[HSE06@PBE] Ge2HSi2, two-dimensional crystal: ionization potential (IP) = 4.67 eV